Na2NbBr6 (R-3, No. 148) / r2SCAN+rVV10 / enthalpy of formation: -1.34 eV/atom
C3H13CaO11P (P21) / r2SCAN+rVV10 / enthalpy of formation: -1.30 eV/atom